{"formula": "surface reaction SiH3Cl* → SiH2Cl* + H* over PtSi(011), Si-terminated, axes b < a < c, with a preadsorbed Si density of 15.8 per nm²", "case": "1.58 nm² of surface per periodic cell", "xc": "harmonic transition-state theory on RPBE//rev-vdW-DF2", "remark": "the search may have missed a lower arrangement of the layer; the reactant is unbound in this method, so this means little", "base-10 logarithm of the forward reaction rate constant in s⁻¹ at 200 °C": 6.0, "base-10 logarithm of the forward reaction rate constant in s⁻¹ at 300 °C": 7.0, "base-10 logarithm of the forward reaction rate constant in s⁻¹ at 400 °C": 7.7}